First-principles data

| crystal | symmetry | case | theory | remark | formation energy [eV] |
|---|---|---|---|---|---|
| ZrCo3Si2 | C2/m | neutral Si vacancy (7-fold site), 36-atom cell, from the pure elements | PBEsol | - | 3.57 |
| P1 Pt8 Y2 | Cm | neutral Y_Pt (site 2 of 5), supercell size: 33 atoms, reference: pure elements | PBEsol | - | 0.95 |
| Cd7HgS7Se | R3m | neutral Se-on-S antisite (site 3 of 7), 48-atom cell, from the pure elements | r2SCAN | - | 0.15 |
| Ge5 Sn1 | Cm | neutral Sn_Ge (site 10 of 10), supercell of 36 atoms, under germanium-rich conditions | r2SCAN | - | -0.21 |
| zinc-blende beryllium polonide | - | neutral V_Be, supercell of 32 atoms, under beryllium-rich conditions | rMS-RPBEl | doubtful: it includes the strain energy of another functional's geometry | 1.32 |
| Nb5WC3 | P3m1 | neutral Nb-on-W antisite, 36-atom cell, from the pure elements | r2SCAN+SOC | doubtful: it includes the strain energy of another functional's geometry | -0.90 |
| N4 Nb3 Zr1 | P-6m2 | neutral V_Nb (site 1 of 2), supercell size: 32 atoms, reference: pure elements | r2SCAN+SOC | - | 3.10 |
| Au4 In1 Zn3 | P4/mmm | neutral V_Zn (site 2 of 3), supercell size: 32 atoms, reference: pure elements | HSE06 | doubtful: it includes the strain energy of another functional's geometry | 0.57 |
| Al3 Co1 | P-1 | neutral Co_Al (site 1 of 7), supercell of 32 atoms, under cobalt-rich conditions | BLYP | doubtful: it includes the strain energy of another functional's geometry | 0.28 |
| Hf2AlN MAX phase | P63/mmc | neutral V_N, supercell size: 32 atoms, reference: pure elements | r2SCAN+SOC | doubtful: it includes the strain energy of another functional's geometry | 4.63 |
| As3 Mn1 Rh6 Si1 | P-6m2 | neutral V_Rh (4-fold site), supercell size: 33 atoms, reference: pure elements | PBEsol | - | 1.46 |
| Rh6 Si4 Y1 | P-6m2 | neutral V_Si (9-fold site), supercell size: 33 atoms, reference: pure elements | r2SCAN+SOC | doubtful: it includes the strain energy of another functional's geometry | 4.43 |
| Hf2 Nb1 Si8 Ti1 | C222 | neutral Nb_Hf, supercell size: 36 atoms, reference: pure elements | r2SCAN | - | -0.18 |
| Cu1 La2 Li1 O2 S2 | P-4m2 | neutral V_Cu, supercell size: 32 atoms, reference: pure elements | PBEsol | - | 1.00 |
| Hf2V3Rh | R-3m | neutral Rh-on-V antisite, 24-atom cell, from the pure elements | r2SCAN-L | doubtful: it includes the strain energy of another functional's geometry | -0.95 |
| C3 Hf4 N3 Zr2 | Pmm2 | neutral V_Hf (site 4 of 4), supercell size: 24 atoms, reference: pure elements | mBEEF | doubtful: it includes the strain energy of another functional's geometry | 4.52 |